Pt16BiSb (C2/m); DFT (PBEsol); mass per unit volume 20.21 g/cm^3; mean NN distance 2.776 angstrom; cell parameter a 9.313 angstrom; b-axis lattice constant 8.444 angstrom; unit-cell parameter c 7.972 angstrom; β (conventional cell) 115.2 deg
triclinic Ba4Si2Te5S3 (P1); DFT (r2SCAN); mass per unit volume 4.461 g/cm^3; mean NN distance 2.549 angstrom; cell parameter a 6.991 angstrom; b-axis lattice constant 7.040 angstrom; unit-cell parameter c 10.88 angstrom; mean S NN distance 2.126 angstrom
BaNiO2 (P3121); hybrid DFT (HSE06); mass per unit volume 5.709 g/cm^3; mean NN distance 2.113 angstrom; cell parameter a 5.820 angstrom; unit-cell parameter c 6.783 angstrom; average distance from Ni to its 4 nearest neighbors 1.959 angstrom
orthorhombic Al2NiY (Cmcm); DFT (r2SCAN); mass per unit volume 4.720 g/cm^3; mean NN distance 2.541 angstrom; cell parameter a 4.024 angstrom; b-axis lattice constant 10.31 angstrom; unit-cell parameter c 6.834 angstrom; average distance from Al to its 4 nearest neighbors 2.512 angstrom